Within PBEsol+U, rhombohedral EuOH in R-3m is found to have a calculated bandgap energy of 1.25 eV.
trigonal SnIn2Pt2 in P-3m1 was studied in DFT-r2SCAN, where its density equals 11.97 g/cc, its mean nearest-neighbour (NN) spacing equals 2.734 Å, its a-axis length equals 4.558 Å, its lattice constant c equals 5.695 Å and its mean distance between the platinum site and the 11 closest atoms equals 2.952 Å.
orthorhombic Ga2Al2N2AsSb in Pmm2 was studied in DFT (LDA), where its calculated bandgap energy equals 0.00 eV.
Within DFT-HSE06, cubic InZnAuSc in F-43m (remark: doubtful: it includes the strain energy of another functional's geometry) is found to have an E_f of -0.50 eV per atom.
tetragonal Ra2SeF2 in I4/mmm was studied in DFT-PBEsol, where its cell volume per atom equals 25.6 Å^3/atom.
orthorhombic ZnAg2CdBa in F222 was studied in DFT-PBEsol (remark: doubtful: it relaxed to a cell whose proportions differ from the given one's by over 8%; without LO-TO splitting), where its highest optical phonon frequency at Γ equals 145 cm^-1.
Within DFT-PBEsol, rhombohedral Zn3BeSTe3 in R3m is found to have an E_f of -0.46 eV per atom.
Within PBEsol+SOC, tetragonal Al2ZnNiCa in I4mm is found to have a density of states N(E) averaged over approximately E_F ± 0.2 eV of 0.564 states/eV per atom.
HfCu2 in P6/mmm (+0.75% biaxial strain in the (0001) plane) was studied in DFT-HSE06 (remark: doubtful), where its ΔE vs. the undeformed cell equals 1.471 meV/atom.
Pd4AgGaP in P4/mmm was studied in r2SCAN-L, where its cell volume per atom equals 15.5 Å^3/atom.
Within DFT-HSE06, tetragonal SrBa4O5 in I4/m (+2.25% [110]/[001] shear strain) is found to have a calculated bandgap energy of 3.49 eV.
Within DFT-HSE06, monoclinic ZrBaAsPO8 in Cm is found to have a density of 4.076 g/cc, a mean nearest-neighbour (NN) spacing of 1.732 Å, an a-axis length of 8.680 Å, a length of lattice vector b of 5.454 Å, a lattice constant c of 7.966 Å and a conventional unit cell angle β of 92.56 degrees.